crystal, space group, system, theory, remark, vacuum work function [eV]
HfTa5Mn6 intermetallic, #65, "(0 1 0)-oriented surface, 19.4 Å film", optPBE-vdW, -, 4.88
Cu2MoCl6 (copper molybdenum chloride), #148, "nanosheet, 1 layer", r²SCAN+D3(BJ), -, 6.04
Y2CuGa intermetallic, #225, "(1 1 0)-oriented surface, 7.4 Å film", LDA, -, 3.85
Hf4C3 (hafnium carbide), #166, "(10-11)-oriented surface, 5.6 Å film", N12, -, 3.96
LaGa6 intermetallic, #125, "(1 0 1)-oriented surface, 4.7 Å film", HSE06, -, 3.43
CaY4Pt5 intermetallic, -, "(101)-oriented slab, about 10 Å thick ({510} on the underlying cubic axes), with Pd for the outermost Pt", PBEsol, -, 3.65
YAu2In intermetallic, #194, "(11-20)-oriented surface, 9.4 Å film", PBEsol, -, 4.15
Mg6Sn5Bi intermetallic, #71, "(0 0 1)-oriented surface, 14.5 Å film", LDA, "doubtful: the cells may differ in a second way, such as a distortion that only some of them made, so their differences needn't come from the stated change", 4.03
Ti2Ta2Ru3Cu intermetallic, #160, "(11-20)-oriented surface, 4.4 Å film", HSE06, -, 4.36
TaRh2 intermetallic, #62, "(0 0 1)-oriented surface, 8.2 Å film", r²SCAN+SOC, -, 4.22
Ru2Co2NiAl5 intermetallic, -, "(11-20)-oriented slab, about 8 Å thick (on the ordered crystal's own axes), with Cu for the outermost Al", HISS, doubtful, 4.44
Zr8Bi intermetallic, #139, "(0 0 1)-oriented surface, 4.2 Å film", PBEsol, -, 3.66
Ti2Mo3 intermetallic, #12, "(1 0 0)-oriented surface, 19.0 Å film", r²SCAN+rVV10, -, 3.56
SrPtZn intermetallic, #194, "(11-20)-oriented surface, 8.7 Å film", r2SCAN, -, 3.16
VNiGe (vanadium nickel germanide), #11, "(0 1 0)-oriented surface, 12.1 Å film", LDA, -, 4.85
ScNbRuRh intermetallic, #216, "(1 1 0)-oriented surface, 13.4 Å film", r2SCAN, -, 4.26
Sc4Pd2NiZn intermetallic, #166, "(11-20)-oriented surface, 9.2 Å film", r2SCAN, -, 3.48
TiRuFeAl intermetallic, #216, "(1 1 0)-oriented surface, 6.3 Å film", r2SCAN, doubtful, 4.66
Ti3Ru3Ni2Al2, Amm2, "(010) surface, 8.3 Å film", vdW-DF2, -, 4.75
VW3 intermetallic, #225, "(1 1 0)-oriented surface, 8.8 Å film", WC, -, 4.85
ZrCu2Zn intermetallic, #225, "(1 1 0)-oriented surface, 6.5 Å film", HSE06, -, 4.01
Sn3S4Se2, -, "As substituting for Se in a sheet, 25% As", r2SCAN, doubtful, 6.38
Ti2PdCu2 intermetallic, #129, "(1 1 0)-oriented surface, 6.7 Å film", r2SCAN, -, 4.45
Zr4AgZn intermetallic, #123, "(1 0 1)-oriented surface, 9.4 Å film", PBEsol, -, 3.39
YbAl3 intermetallic, -, "(311)-oriented slab, about 8 Å thick", HSE06, -, 3.47
Sc3RuPt2 intermetallic, -, "(10-10)-oriented slab, about 12 Å thick ({211} on the underlying cubic axes)", HSE06, -, 3.48
BaAuSn3 intermetallic, #107, "(1 0 0)-oriented surface, 5.0 Å film", HSE12+SOC, -, 4.08
RuP3, P-1, "(001) surface, 10.9 Å film", SOGGA, -, 5.08
MgNi2As (magnesium nickel arsenide), #63, "(0 1 0)-oriented surface, 4.8 Å film", PBEsol, -, 3.98
Pt2B (platinum boride), #70, "(0 1 0)-oriented surface, 4.3 Å film", r²SCAN+SOC, -, 5.62
Pt3Sn4, C2/m, "(001) surface, 10.8 Å film", optB88-vdW, -, 4.66
Ta3Mo4 intermetallic, -, "(001)-oriented slab, about 11 Å thick ({100} on the underlying cubic axes)", LDA, -, 4.24